First-principles data

## triclinic H₂AlI₅ (#1)
r2SCAN+D3(BJ) results
remark: doubtful
hole effective mass (harmonic mean over directions): 1.147 m0